Simulation summary

* pristine Ru(0001), surface Ru atom (bonded to 9 Ru, and to 2 C and Mo of the adsorbate; 0.2 Å above the adsorbate-free surface's top heavy atom; one of 2 alike) beside reacted Mo(C6H6)2 (split into C12H10Mo (on Ru) and 2 × H (on Ru)), at a coverage of 0.99/nm²: RPBE ΔSCF on r2SCAN+rVV10 geometries (remark: its lab check passed, but had no case like this; other products may be lower) Ru 3d5/2 binding energy (referenced to the Fermi level, calibrated to one measured line) 279.78 eV, Ru 3d5/2 relative binding energy (substrate line set to zero) -0.22 eV